When CdHg$_{4}$Se$_{5}$ (space group I-4) is calculated with r2SCAN, the mean atomic volume is 29.5 Å³ per atom. When C14H18Br2At2N2 (space group P-1) (-0.75% uniaxial strain along [100]) is calculated with PET-MAD-S 1.6 (machine-learned potential), the mean atomic volume is 13.8 Å³ per atom. When SnMoS$_{4}$ (space group P2/m) is calculated with r2SCAN+rVV10, the mean atomic volume is 20.9 Å³ per atom. We ran r2SCAN on Fe3Al (space group Fm-3m) (remark: doubtful) and found that its mean atomic volume is 12.1 Å³ per atom.